Computed values

formula & space group & functional & density ρ [g/cm^3] & E$_{compound}$ − E$_{competing}$ phases [meV/atom] & cohesion energy [eV atom⁻¹] \\
\hline
GdIn3O6 & P2/c & r²SCAN & 7.21 & 34 & 5.11 \\